{"formula": "6H-SiC", "sg": "P63mc", "case": "+1.6% biaxial strain in the (0001) plane, other dimensions held", "xc": "PBE+D3(BJ)", "calculated lowest direct bandgap [eV]": 3.135, "experiment": "unstrained SiC (3C, F-43m): smallest direct gap 6.0 eV (298 K)"}
{"formula": "B4N3As", "sg": "Pmm2", "xc": "LDA", "mean atomic volume [A^3/atom]": 10.5}
{"formula": "Ba3ZrPb2O9", "sg": "P-3m1", "xc": "r2SCAN+rVV10", "remark": "doubtful: it includes the strain energy of another functional's geometry", "E_f [eV atom⁻¹]": -2.57}
{"formula": "Au3Ag3Sn2", "sg": "Pmm2", "xc": "PET-OMAD-S (machine-learned potential)", "bulk modulus B_0 [GPa]": 100}